Simulation summary

Formula  Case  Functional  Remark  Result
Zn_5 on clean Ti-terminated TiN(111)  lowest-energy 2D structure, lying flat  DFT-PBEsol  includes a change of the slab's own moment; the slab's magnetism may be an artefact  shortest Zn-Zn distance within the cluster 2.63 Å; shortest distance to a surface Ti atom 2.51 Å; net Bader charge on the cluster -2.28 e; net Hirshfeld spin moment on the cluster 0.0 μB; adhesion energy against the free cluster frozen in this shape (positive if bound) 9.30 eV
thiophene adsorbed on bare Cu2O(111)  intact molecule, surface coverage 0.81 nm^-2  ωB97M-V//r²SCAN+rVV10  not checked against measurements  adsorption energy (negative if bound) -1.43 eV
amorphous Ta2O5 surface with an OH density of 4.7 nm⁻²  reaction O-H* + MoCl5 → O-MoCl4* + HCl at a full inhibitor layer of bis(dimethylamino)dimethylsilane (bound by SiMe2(NMe2)2 + H* → SiC4H12N* + C2H7N; 3.1 per nm²), less one molecule per cell,, 1.27 nm² of surface per supercell  HSE06-D3(BJ)//r²SCAN+rVV10  not checked against measurements; an unconfirmed saddle; one patch of a glass that a learned potential made; other bonds change too; the adsorbed precursor is ionized, so this holds only at about one per cell; the slab has a lower form  activation barrier (from the adsorbed state) 0.26 eV
Si0.5Ge0.5(100) with all dimers as OH–Si–Ge–H, alternating in orientation along the row  O atom (bonded to 2 Si of the surface; one of 3 alike) of reacted O3 (split into 3 × O (on Si)), surface coverage 0.82 nm⁻²  r²SCAN ΔSCF on r²SCAN+rVV10 geometries  one random arrangement of the alloy; other products may be lower  core-level O 1s binding energy (from the vacuum level of the adsorbate-free surface, calibrated to one measured line) 535.48 eV